formula & space group & theory & lowest zone-center optical phonon frequency (negative if imaginary) [1/cm] \\
\hline
Na$_{2}$InBiBr$_{6}$ & R3 & MACE-MPA-0 (machine-learned potential) & 37.65 \\
LiYbSi & P$\bar{6}$m2 & MACE-MPA-0 (machine-learned potential) & 48.58 \\